First-principles data

otherwise H-covered Ge(110), reaction Si2Cl6(g) → Si2Cl5* + Cl* (dissociative adsorption) at two bonded surface atoms (bare Ge and bare Ge), 1.36 nm² cell / transition-state theory on rev-vdW-DF2//r²SCAN+rVV10 (remark: r2SCAN+rVV10 missed its lab check on barriers) / log10 of the reaction rate per free site in s⁻¹ from the gas at 1 Torr and 300 °C: -2.0 / log10 of the reaction rate per free site in s⁻¹ from the gas at 1 Torr and 400 °C: -1.7 / log10 of the reaction rate per free site in s⁻¹ from the gas at 1 Torr and 500 °C: -1.4 / log10(k/s⁻¹) from the adsorbed state at 300 °C: 7.0 / log10(k/s⁻¹) from the adsorbed state at 400 °C: 7.7 / log10(k/s⁻¹) from the adsorbed state at 500 °C: 8.3
SiO2(101) (α-cristobalite, 4.9 single silanols/nm²), reaction O-AlEt2* + H → O-AlEt* + C2H6 (ligand's removal by a hydrogen atom; following O-H* + AlEt3 → O-AlEt2* + C2H6; the grafted Al is bonded to one O and one OH of the surface), 1.63 nm² cell / transition-state theory on rev-vdW-DF2//r²SCAN+rVV10 (remark: not checked against measurements) / log10 of the reaction rate per free site (s⁻¹) from the gas phase at 1 Torr and 100 °C: -3.1 / log10 of the reaction rate per free site (s⁻¹) from the gas phase at 1 Torr and 200 °C: -1.2 / log10 of the reaction rate per free site (s⁻¹) from the gas phase at 1 Torr and 300 °C: 0.0 / log10 of the reaction rate per free site (s⁻¹) from the gas phase at 1 Torr and 400 °C: 0.9
β-Si3N4(0001) with a mixed termination of 6.0 NH2 nm⁻² and 6.0 NH nm⁻², etch step (*N)2Si(OH)2 + HF(g) → (*N)SiF(OH)2 + *NH (HF breaking the Si-N back bond; once the site has reacted with 1 H2O; the site also has a dative bond to *NH2), 1.50 nm² cell / transition-state theory on RPBE//r²SCAN+rVV10 (remark: r2SCAN+rVV10 missed its lab check on barriers; a higher saddle may lie on the way; a lower path may exist; includes the relief of any strain from the step before) / log10 of the reaction rate per free site in s⁻¹ from the gas phase at 1 Torr and 250 °C: -7.3 / log10 of the reaction rate per free site in s⁻¹ from the gas phase at 1 Torr and 600 °C: -3.3 / log10(k/s⁻¹) for barrier crossing from the adsorbed state at 25 °C: -13.1 / log10(k/s⁻¹) for barrier crossing from the adsorbed state at 250 °C: -2.1 / log10(k/s⁻¹) for barrier crossing from the adsorbed state at 600 °C: 3.9